Calculated properties

crystal  symmetry  case  theory  remark  result
ordered Ba0.5Sr0.5HfO3  Imm2, No. 44  at 10 GPa  DFT-r2SCAN  -  cell volume per atom 13.4 Å³ per atom
SrCuOS  Pmmm, No. 47  -  revPBE  doubtful  near-Fermi-level density of states (DOS, window half-width ≈ 0.2 eV) 0.354 states/eV per atom
ordered W0.5Mo0.5S2  -  freestanding sheet, +0.75% biaxial strain in its plane  DFT-r2SCAN  -  calculated direct gap Eg,dir 1.739 eV
ordered PbSe0.75Te0.25  C2/m, No. 12  -  DFT-PBEsol  -  cell volume per atom 29.6 Å³ per atom